r2SCAN predicts that Zn<sub>2</sub>SnO<sub>4</sub> (P<sub>4122</sub>) with 25% of the Sn sites occupied by Ge (3.1×10²¹ cm⁻³) (periodic array of neutral dopants, at the undoped r2SCAN lattice, site symmetry 2) (remark: not checked against measurements) has an average first-shell distance around germanium of 1.945 Å, a shortest Ge nearest-neighbor distance of 1.892 Å, a d<sub>max</sub>(Ge–NN) of 2.000 Å, a distance of Ge from the ideal lattice position of 0.03 Å and an average bond length of the replaced host atom before doping of 2.076 Å. r2SCAN predicts that AlP (F-43m) with Ge on 3.12% of the P sites (7.6×10²⁰ cm⁻³) (periodic array of neutral dopants, at the undoped r2SCAN lattice, site symmetry -43m) (remark: not checked against measurements; another form is close in energy, and other methods may prefer it) has an average first-shell distance around germanium of 2.442 Å, a distance of Ge from the ideal lattice position of 0.00 Å, a total moment μ<sub>tot</sub> per dopant of 0.93 μB, an average bond length of the replaced host atom before doping of 2.372 Å, an average relative change in lattice parameter for an unconstrained cell of 0.178 % and a dopant lattice expansion coefficient β = (Δa/a)/N of 2.34 Å^3.